1. mercury gallium selenide HgGa2Se2 (No. 166): r2SCAN + SOC σ/τ (undoped, 600 K) 1e-05 ×10¹⁸ per Ω m s
2. strontium yttrium copper telluride SrYCuTe3 (No. 63): r2SCAN + SOC (remark: The undoped crystal's own electrons and holes change the coefficient by 10 μV/K or more up to 10¹⁹ per cm³ at 900 K, and the second set's often at heavier doping and lower temperature too. Those values hang on the gap, and on giving electrons and holes the same relaxation time. r2SCAN usually makes a gap too narrow. HSE06 gives these bands a gap of 0.97 eV) relaxation-time-normalized electrical conductivity of the undoped crystal parallel to the a axis at 300 K 5.3e-06 ×10¹⁸ per Ω m s, intrinsic electrical conductivity in the b direction divided by the relaxation time at 300 K 1.7e-06 ×10¹⁸ per Ω m s
3. magnesium zinc selenide MgZn4Se5 (No. 156): r2SCAN + SOC σ/τ (undoped, 900 K) 3.1e-05 ×10¹⁸ per Ω m s
4. Ge7Si25 (No. 1): r2SCAN + SOC (remark: The undoped crystal's own electrons and holes change the coefficient by 10 μV/K or more up to 10¹⁹ per cm³ at 900 K, and the second set's often at heavier doping and lower temperature too. Those values hang on the gap, and on giving electrons and holes the same relaxation time. r2SCAN usually makes a gap too narrow. HSE06 gives these bands a gap of 1.04 eV) undoped electrical conductivity normalised by relaxation time τ (third principal axis, 300 K) 3.1e-06 ×10¹⁸ per Ω m s
5. Sr3SbN (No. 194): HSE06 + SOC relaxation-time-normalized electrical conductivity of the undoped crystal parallel to the a axis at 900 K 0.00041 ×10¹⁸ per Ω m s, undoped electrical conductivity over relaxation time along the c axis at 900 K 0.0011 ×10¹⁸ per Ω m s
6. BaAuTeF (No. 129): HSE06 + SOC relaxation-time-normalized electrical conductivity of the undoped crystal parallel to the a axis at 600 K 2e-05 ×10¹⁸ per Ω m s, undoped electrical conductivity over relaxation time along the c axis at 600 K 1.5e-06 ×10¹⁸ per Ω m s
7. Pr2Ti2O5S2 (I4/mmm): HSE06 σ/τ (undoped, 900 K) 3.5e-05 ×10¹⁸ per Ω m s
8. magnesium zinc telluride MgZn4Te5 (No. 156): HSE06 + SOC σ/τ (undoped, 900 K) 1.1e-05 ×10¹⁸ per Ω m s